Computed values

Within r²SCAN+rVV10, Pm-3m YAg(111) on I-42m Cu2CdSiTe4(001) is found to have a shortest distance across of 2.76 Å and an interface dipole of -1.97 eV.

Within r²SCAN+rVV10, R-3m Sb(0001) on R3m KBrO3(11-20) is found to have a shortest distance across of 3.17 Å and an interface dipole of 0.22 eV.